DFT results

compound	symmetry	case	functional	remark	top zone-centre optical mode [1/cm]
Ge3Si	P21/m	+1% biaxial strain in the (001) plane	CHGNet 0.3.0 (machine-learned potential)	without LO-TO splitting	364
PtNi8CuSn2	P3m1	-	PET-OMat-S (machine-learned potential)	without LO-TO splitting	234
ScPo	P63/mmc	-	HSE06	without LO-TO splitting	180
LaBi4ScO9	Cm	-	MACE-MPA-0 (machine-learned potential)	without LO-TO splitting	552
C28H30O2S2	P-1	at 1 GPa	rVV10	without LO-TO splitting	3124
KRb2Ag3BiSb	R3m	-	PET-OMat-S (machine-learned potential)	without LO-TO splitting	176
Bi4As2Te3	P-3m1	-	rVV10	without LO-TO splitting	150
PbHgS2	P4/mmm	-	PET-OMat-S (machine-learned potential)	without LO-TO splitting	202
Ni5AgIn9	P31m	-	PBEsol	without LO-TO splitting	230
IrRuO3	Pm-3m	-	BEEF-vdW	doubtful; without LO-TO splitting	517
Zr2TiNi2Si3	Cmc21	-	MACE-MPA-0 (machine-learned potential)	without LO-TO splitting	384
Mg3HfAu4	P4/mmm	-	HSE06	without LO-TO splitting	261
RhPt5Ni4	P4/mmm	-	PBEsol	without LO-TO splitting	248
Pt3Cu7	Amm2	-	EAM (force field)	without LO-TO splitting	264
Ru3Cu2Co2	C2/m	-	MACE-MPA-0 (machine-learned potential)	without LO-TO splitting	215
SrCa3Mg4	P4/mmm	-	r2SCAN	without LO-TO splitting	201
VB4	Immm	-	HISS	without LO-TO splitting	908
Ni3Ir	Immm	-	MACE-MPA-0 (machine-learned potential)	without LO-TO splitting	268
B4PBiSb2	Pmm2	-	PET-MAD-S 1.6 (machine-learned potential)	without LO-TO splitting	685
MnAlB	C2/m	-	PET-OMat-S (machine-learned potential)	without LO-TO splitting	930
MoZrW2C4	P2/m	-	PET-OMAD-S (machine-learned potential)	without LO-TO splitting	729
NbCoPtAl	F-43m	-	MACE-MPA-0 (machine-learned potential)	without LO-TO splitting	258
InS	-	2D slab	SevenNet-l3i5 (machine-learned potential)	without LO-TO splitting	260
Sc3HfZn4	P4/mmm	-	HSE06	without LO-TO splitting	219
W2CoPt	Pmmm	-	PBEsol	without LO-TO splitting	237
TiAg2Al	Fm-3m	-	EAM (force field)	without LO-TO splitting	208
FePtNi14	Amm2	-	MACE-MPA-0 (machine-learned potential)	without LO-TO splitting	287
Ba3CdO4	Cmmm	-	MACE-MPA-0 (machine-learned potential)	without LO-TO splitting	401
Sr2IrGe	R3m	-	PBEsol	without LO-TO splitting	225
LaNi2Sb2	I4/mmm	-	SevenNet-0 (machine-learned potential)	without LO-TO splitting	193
In2AlP3	Imm2	-	PET-OMat-S+D3(BJ) (machine-learned potential)	without LO-TO splitting	428
MoRuIrO6	P3m1	-	PET-OMat-S (machine-learned potential)	without LO-TO splitting	595